DFT results

crystal & space group & theory & result \\
\hline
ThYAs$_{2}$ & #166 & r²SCAN+rVV10 & formation energy -1.72 eV/atom \\
AgMgGaSe3 & Cm & r2SCAN & lattice thermal conductivity along a at 300 K by the Boltzmann equation in r2SCAN 1.50 W/(m K); lattice thermal conductivity along b at 300 K by the Boltzmann equation in r2SCAN 2.28 W/(m K); lattice thermal conductivity along c at 300 K by the Boltzmann equation in r2SCAN 1.55 W/(m K); free path beyond which half of the heat is carried at 300 K by the Boltzmann equation in r2SCAN 40.6 nm; mean lattice thermal conductivity with one isotope of each element at 300 K by the Boltzmann equation in r2SCAN 1.82 W/(m K); share of the heat-carrying phonons' scattering that is by four-phonon collisions at 300 K by the Boltzmann equation in r2SCAN 29.7 % \\
Zr$_{3}$Ca$_{2}$O$_{8}$ & #12 & DD-r²SCANH with spin-orbit coupling & excess of the least direct gap over the band gap by DD-r2SCANH 0.11 eV \\
tetragonal SmCu4P2 & P4_2/mnm & r2SCAN & shear modulus 58 GPa; Young's modulus 151 GPa \\